GGA-PBEsol gives an Au_In⁰ center (site 1 of 3) in rhombohedral Au₂In₃Sn (R3m, No. 160) (24 atoms per supercell) a density of states within about 0.4 eV of the Fermi level of 0.352 states/eV per atom.
r2SCAN meta-GGA gives Pt substituting for Cu (site 2 of 2) in Ni3Cu3Sn2 (Pmm2) (1 in 12) a density of states within about 0.4 eV of the Fermi level of 0.504 states/eV per atom.
LAK predicts that 3R-CaSi₂ (R3̄m, No. 166) (remark: doubtful) has a density of states within about 0.4 eV of the Fermi level of 0.128 states/eV per atom.
r²SCAN+SOC predicts that MnP-type PtGe has a density of states within about 0.4 eV of the Fermi level of 0.253 states/eV per atom.
rev-vdW-DF2 gives AlB2-type YB₂ (P6/mmm, No. 191) a density of states within about 0.4 eV of the Fermi level of 0.334 states/eV per atom.
GFN1-xTB (tight binding) gives Ti2SeS (Pmm2) (under +1.2% of biaxial strain in the (010) plane ({11-20} on the underlying hexagonal axes)) (remark: doubtful: it relaxed to a cell whose proportions differ from the given one's by over 8%) a density of states within about 0.4 eV of the Fermi level of 2.801 states/eV per atom.
GGA-PBEsol gives trigonal TiV₃Al₂C₂ (P3m1, No. 156) a density of states within about 0.4 eV of the Fermi level of 0.503 states/eV per atom.
DFT-LDA gives rhombohedral Ni₄GeSi₃ (R3, No. 146) a density of states within about 0.4 eV of the Fermi level of 0.366 states/eV per atom.
GGA-PBE predicts that Li5TlIn (R3m) has a density of states within about 0.4 eV of the Fermi level of 0.347 states/eV per atom.
GGA-PBEsol predicts that a Bi_Ge center in trigonal Si₂CGe (P3m1, No. 156) (1 in every 9 substituted) has a density of states within about 0.4 eV of the Fermi level of 0.286 states/eV per atom.
rSCAN gives hexagonal Ta₂NbN₃ (P6̄, No. 174) (remark: doubtful) a density of states within about 0.4 eV of the Fermi level of 0.136 states/eV per atom.
GGA-PBE predicts that a neutral W vacancy in TiWAl6 (P4/mmm) (32-atom cell) has a density of states within about 0.4 eV of the Fermi level of 0.293 states/eV per atom.
vdW-DF-C09 predicts that a Li_Cu center in θ-CuGa₂ (1 in every 8 substituted) has a density of states within about 0.4 eV of the Fermi level of 0.246 states/eV per atom.
PBE+D3(BJ) predicts that an Oᵢ⁰ center in cubic NaAg₂ (Fd3̄m, No. 227) (24 atoms per supercell) has a density of states within about 0.4 eV of the Fermi level of 0.275 states/eV per atom.
GGA-PBEsol predicts that rhombohedral CoCu₅S₈ (R3̄m, No. 166) has a density of states within about 0.4 eV of the Fermi level of 0.727 states/eV per atom and an energy of mixing from Co3S4 and Cu3S4 in the Fd-3m structure of -30.84 meV/atom.
DFT-LDA gives a Pb_Hf center (site 2 of 2) in rhombohedral Hf₂Zr₂TiN₅ (R3m, No. 160) (1 in every 8 substituted) a density of states within about 0.4 eV of the Fermi level of 0.314 states/eV per atom.
rSCAN gives tetragonal Ga₃SbS₄ (I4/mmm, No. 139) a density of states within about 0.4 eV of the Fermi level of 0.372 states/eV per atom.
LAK gives Mo substituting for Nb in A15 Nb3Al (Pm-3n) (1 in 24) a density of states within about 0.4 eV of the Fermi level of 1.135 states/eV per atom.
revTPSS predicts that C15 CaAl2 (Fd-3m) has a density of states within about 0.4 eV of the Fermi level of 0.520 states/eV per atom.
r2SCAN meta-GGA predicts that orthorhombic AgF₂ has a density of states within about 0.4 eV of the Fermi level of 0.502 states/eV per atom.
GGA-PBE gives a V_O⁰ center (site 4 of 4) in tetragonal Li₃Ti₈O₁₆ (P4̄m2, No. 115) (27 atoms per supercell) a density of states within about 0.4 eV of the Fermi level of 0.362 states/eV per atom.
r2SCAN meta-GGA gives HfZr7C8 (C2/m) a density of states within about 0.4 eV of the Fermi level of 0.137 states/eV per atom.
GGA-PBE predicts that a Mn_Ni center (site 1 of 2) in orthorhombic CoNi₃Si₈ (Pmmm, No. 47) (1 in every 6 substituted) has a density of states within about 0.4 eV of the Fermi level of 0.280 states/eV per atom.
r2SCAN meta-GGA gives hexagonal Ni₆AsP₂ (P6̄, No. 174) a density of states within about 0.4 eV of the Fermi level of 0.521 states/eV per atom.
rSCAN gives an In_Au center (site 3 of 3) in alpha2-Au₃Zn (8.33% In-doped) a density of states within about 0.4 eV of the Fermi level of 0.271 states/eV per atom.
vdW-DF2 gives tetragonal TiNbC₂ (P4/mmm, No. 123) a density of states within about 0.4 eV of the Fermi level of 0.309 states/eV per atom.
GGA-PBEsol predicts that hexagonal Hf₃Fe₃Pb₂Ge (P6̄, No. 174) (remark: doubtful) has a density of states within about 0.4 eV of the Fermi level of 0.666 states/eV per atom and a spin polarisation near the Fermi level of -34.50 %.
SCAN gives Pt a density of states within about 0.4 eV of the Fermi level of 1.419 states/eV per atom, a Drude plasma energy (mean over directions) of 9.136 eV and a resistivity times mean free path, ρλ (mean over directions) of 3.518 10⁻¹⁶ Ω m². When Pt (Fm-3m) is measured, the plasma energy is 6.6 eV (300 K, infrared Drude fit).
PBE+D3(BJ) predicts that monoclinic WMoTe₄ (P2₁/m, No. 11) has a density of states within about 0.4 eV of the Fermi level of 0.331 states/eV per atom, a shear modulus (Hill average) of 27.06 GPa and a Young's modulus (Hill average) of 69.50 GPa.
GGA-PBE predicts that Mg4AlIn3 (R-3m) has a density of states within about 0.4 eV of the Fermi level of 0.395 states/eV per atom.
r²SCAN+rVV10 gives a neutral H interstitial in TaWN2 (Pmm2) (32-atom cell) a density of states within about 0.4 eV of the Fermi level of 0.378 states/eV per atom.
GGA-PBE predicts that a Hᵢ⁰ center in cubic TaNb₃ (Fm3̄m, No. 225) (32 atoms per supercell) has a density of states within about 0.4 eV of the Fermi level of 1.304 states/eV per atom.